MS-PBEl predicts that HfCrNb2C4 (space group No. 12) (AFM, alternating (110) planes) has a density of states N(E) averaged over approximately E_F ± 0.4 eV of 0.310 states/eV per atom and a maximum site-projected spin moment of 2.220 μ_B.

r2SCAN meta-GGA predicts that ordered Sc0.2Al0.8N (space group No. 71) has a maximum distance from Al to its first-shell neighbors of 2.102 angstrom.

HSE06 hybrid DFT predicts that FeCo4Pt6Cu (space group Pmm2) (remark: doubtful: the cell isn't fully relaxed) has an E_form of -0.48 eV per atom.

MACE-MPA-0 (machine-learned potential) predicts that ordered Sc2Si0.5Ge0.5S (space group No. 10) has a volume per atom of 19.2 A^3/atom.

DFT (PBEsol) predicts that TiNi2Pd (space group No. 123) has a computed energy gap of 0.00 eV.

GFN1-xTB (tight binding) gives ordered Cu2Cd0.5Hg0.5I4 (space group No. 38) a bulk modulus B of 20 GPa.

r2SCAN meta-GGA gives Mn5ZnGa4 (space group No. 123) a net spin moment of 1.40 μB per atom.

DFT (PBEsol) predicts that ScMnCl5 (space group No. 15) (up-up-down-down spin configuration) has a net spin moment of 0.00 μB per atom.